Computed values

* Ra2LuTaO6 (P-3m1): PBE0, of the electrons alone, at long wavelengths refractive index anisotropy (Δn) 0.004, refractive index (RI) 2.002
* CaZn2Ti2Ta2O12 (R-3): HSE06, of the electrons alone, at long wavelengths refractive index anisotropy (Δn) 0.269, refractive index (RI) 2.039
* sodium tin bromide (NaSnBr3) (R3c): r2SCAN, of the electrons alone, at long wavelengths refractive index anisotropy (Δn) 0.000, refractive index (RI) 2.030
* ZnAsP (Pna2_1): r2SCANh, of the electrons alone, at long wavelengths refractive index anisotropy (Δn) 0.118, refractive index (RI) 2.971
* lanthanum zinc titanate (La2ZnTiO6) (P2_1/c): HSE06, of the electrons alone, at long wavelengths refractive index anisotropy (Δn) 0.029, refractive index (RI) 2.167
* Tl3PbNbO5 (Cm): HSE06, of the electrons alone, at long wavelengths refractive index anisotropy (Δn) 0.082, refractive index (RI) 2.565
* Ti6O9(BO3)N (P-6): r2SCAN, of the electrons alone, at long wavelengths refractive index anisotropy (Δn) 0.236, refractive index (RI) 2.444
* Na2SnGeI3Br3 (R3): r2SCAN, of the electrons alone, at long wavelengths refractive index anisotropy (Δn) 0.007, refractive index (RI) 2.138
* Ta3V5O20 (P1): r2SCAN+U, of the electrons alone, at long wavelengths refractive index anisotropy (Δn) 0.112, refractive index (RI) 2.181
* K2AgAuS2 (C2/m): r2SCANh, of the electrons alone, at long wavelengths refractive index anisotropy (Δn) 0.403, refractive index (RI) 2.041
* Mg2ZnN2 (I4/mmm): r2SCANh, of the electrons alone, at long wavelengths refractive index anisotropy (Δn) 0.305, refractive index (RI) 2.393
* Zn(OH)2·H2O (Cc): r2SCAN, of the electrons alone, at long wavelengths refractive index anisotropy (Δn) 0.027, refractive index (RI) 1.586
* Cs2Au2CdP2 (C2/m): r2SCANh, of the electrons alone, at long wavelengths refractive index anisotropy (Δn) 0.492, refractive index (RI) 2.178
* KNbO2F2 (Ama2): r2SCAN, of the electrons alone, at long wavelengths refractive index anisotropy (Δn) 0.436, refractive index (RI) 1.783
* MnTiGeO5 (Pnnm): HSE06, on the structure from r2SCAN+U, of the electrons alone, at long wavelengths refractive index anisotropy (Δn) 0.195, refractive index (RI) 2.026
* Cs5Ta2Nb3O10F10 (Cm): r2SCAN, of the electrons alone, at long wavelengths refractive index anisotropy (Δn) 0.308, refractive index (RI) 1.798